r2SCAN gives Zr at the Σ7 twist grain boundary on the (111) plane of fcc Cu (1 solute atom per 1.16 nm²) (remark: this method missed its lab check) a segregation energy from a substitutional site in bulk Cu (negative if bound) (most stable site) of -0.59 eV.